DFT results

| Compound | System | Theory | Ground-state Bader charge of Al [e] | Shift in the QTAIM atomic charge of Al from its value in the defect-free crystal [e] |
|---|---|---|---|---|
| aluminum nitride | Cd replacing Al, charge -1, atom: Al with 4 N at 1.83 to 1.91 Å, 3.1 Å from the defect | r²SCAN | 2.40 | 0.00 |